Simulation summary

When R3c ZnSnO3(11-20) on P42/mnm NiF2(100) is calculated with r2SCAN+rVV10, the interfacial work of separation is 2.41 J/m2, the minimum atom–atom distance between film and substrate is 1.93 Å and the potential step due to the interface dipole is -0.709 eV.
We ran r2SCAN+rVV10 with HSE06 band edges on F-43m SiGe(110) on I41/amd HfSiO4(101) and found that its valence band offset of the film with respect to the substrate is 3.04 eV and its conduction band offset of the film with respect to the substrate is -3.24 eV.
We ran a dielectric-dependent hybrid with spin–orbit coupling on the β-(In$_{0.125}$Ga$_{0.875}$)$_2$O$_3$/β-Al$_{0.5}$In$_{0.25}$Ga$_{1.25}$O$_3$ interface, (001) orientation, at the in-plane lattice constant of β-Al$_{0.5}$In$_{0.5}$GaO$_3$ (remark: this method failed a lab check: barrier for holes) and found that its valence band offset of the first layer with respect to the second layer is -0.0864 eV.
When the Al$_{0.125}$Ga$_{0.875}$As$_{0.8125}$P$_{0.1875}$/GaAsP (62.5% P) interface, (001) orientation, at the in-plane lattice constant of GaAs$_{0.625}$P$_{0.375}$ is calculated with HSE06 with spin–orbit coupling, the conduction band offset of the second layer with respect to the first layer is 0.0501 eV, the valence band offset of the first layer with respect to the second layer is 0.134 eV, the calculated E$_g$(first layer) is 1.72 eV and the calculated E$_g$(second layer) is 1.91 eV.